bare Co(0001), surface Co atom (bonded to 9 Co, and to C and Mo of the adsorbate; level with the adsorbate-free surface's top heavy atom) beside intact adsorbed Mo(CO)6, coverage 1.19 per nm² by r²SCAN+rVV10 (remark: at best metastable, as a reacted form is lower) -> Co-Co bond length (min) 2.38 Å, d_max(Co–Co) 2.60 Å, d(Co–C_ads) 1.90 Å, d(Co–Mo_ads) 2.62 Å